DFT results

* La2MgIrO6 (P21/c): r2SCAN La a-axis RMS displacement at 298 K 0.074 Å, rms displacement of La along the b axis at 298 K 0.077 Å, u_rms,∥c(La, 298 K) 0.075 Å, Mg a-axis RMS displacement at 298 K 0.067 Å, rms displacement of Mg along the b axis at 298 K 0.069 Å, u_rms,∥c(Mg, 298 K) 0.068 Å
* Ca3NF3 (Pm-3m), at 600 K: r2SCAN cubic-to-harmonic force ratio in percent at classical thermal displacements 22, % of heat-carrying phonon scattering from 4ph processes 23, wave-like tunneling share of κ_L in percent 9
* NbNiAs (Pnma): r2SCAN superconducting Tc (mu* = 0.10) 0.00 K, superconducting Tc (mu* = 0.16) 0.00 K
* scandium sesquiselenide (Sc2Se3) (C2/m), at 300 K: r2SCAN median mean free path (MFP) of heat-conducting phonons 37 nm, median heat-carrier speed 2.4 km s⁻¹, median lifetime of the phonons responsible for heat conduction 14 ps
* Sc2Mg2Ag (I4/mmm): r2SCAN a-axis plasma energy 4.3 eV, plasma frequency ω_p along c 3.6 eV
* BeSiAsP (I2_12_12_1), holes: r2SCAN + SOC thermopower S with 1e+18 carriers/cm³ at 600 K 600 uV/K, thermopower S with 1e+19 carriers/cm³ at 600 K 404 uV/K, thermopower S with 1e+20 carriers/cm³ at 600 K 220 uV/K, thermopower S with 1e+21 carriers/cm³ at 600 K 83 uV/K
* LiAlSi4O10 (P2/c): r2SCAN closest Si–O contact distance 1.61 Å, closest Al–O contact distance 1.74 Å, closest Li–O contact distance 1.94 Å
* BiAsSe3 (P2_1/m): HSE06 + SOC Seebeck coefficient at zero doping and T = 600 K -175 uV/K, Seebeck coefficient at zero doping and T = 900 K -82 uV/K
* alpha′-aluminum trihydride: r2SCAN phonon free energy F_ph(50 K) 173 meV atom⁻¹, phonon free energy F_ph(100 K) 172 meV atom⁻¹, phonon free energy F_ph(200 K) 169 meV atom⁻¹, phonon free energy F_ph(298 K) 164 meV atom⁻¹, phonon free energy F_ph(600 K) 125 meV atom⁻¹, phonon free energy F_ph(1000 K) 36 meV atom⁻¹
* TlInS2 (R-3m): HSE06 + SOC intrinsic thermopower at 600 K with a scattering rate proportional to the density of states 127 uV/K, intrinsic thermopower at 900 K with a scattering rate proportional to the density of states 110 uV/K
* Ca2MgCrN4 (Pmn2_1): r2SCAN optical dielectric constant 5.44, ionic contribution to the dielectric constant 6.84, index of refraction 2.33, double refraction 0.132, sub-bandgap reflectance 0.160, clamped-ion polarisability 16.4 Å³ per formula unit
* C4H4ON2S (P-1): r2SCAN+rVV10 c_v at 298 K 0.934 J/g·K